In the lab, FeNi3 (Pm-3m) shows a saturation moment per atom of 1.2 μB (Cu3Au type, 0 K, ordered state).
Q: What does LDA give for awaruite (FeNi3)?
A: The net magnetization is 1.16 Bohr magnetons per atom.

Task: estimate the r²SCAN result for a (010) thin film of titanium monosilicide (about 7 Å thick, with Cu for the outermost Si).
Answer: net magnetization 0.32 Bohr magnetons per atom

Task: estimate the PBE result for CoAuZn2 intermetallic [#123].
Answer: net magnetization 0.05 Bohr magnetons per atom

Task: estimate the LDA result for a (100) thin film of thorium cobalt arsenide (ThCo2As2) (about 8 Å thick (on the ordered crystal's own axes), with Ni for the outermost Co).
Answer: net magnetization 0.01 Bohr magnetons per atom

Task: estimate the RPBE result for a (110) film of FeAl (about 8 Å thick).
Answer: net magnetization 0.73 Bohr magnetons per atom

Task: estimate the PW91 result for the (001) surface of RuCo intermetallic [#10] (12.7 Å film).
Answer: net magnetization 0.66 Bohr magnetons per atom

Task: estimate the PBE result for the (100) surface of PdNi intermetallic [#12] (13.0 Å film).
Answer: net magnetization 0.56 Bohr magnetons per atom

Task: estimate the PBEsol result for the (010) surface of iron cobalt boride (FeCoB2) [#26] (7.8 Å film).
Answer: net magnetization 0.38 Bohr magnetons per atom

Q: What does r²SCAN give for the (110) surface of NiCu intermetallic [#12] (9.5 Å film)?
A: The net magnetization is 0.26 Bohr magnetons per atom.

Q: What does PBEsol give for manganese vanadium oxide (MnVO4) [#65]?
A: The net magnetization is 0.55 Bohr magnetons per atom.

Q: What does BLYP give for the (001) chromium(II) telluride surface [#225] (11.4 Å film)?
A: The net magnetization is 2.00 Bohr magnetons per atom.

Q: What does PBEsol give for the (100) surface of chromium iron arsenide (CrFeAs) [#129] (3.6 Å film)?
A: The net magnetization is 0.95 Bohr magnetons per atom.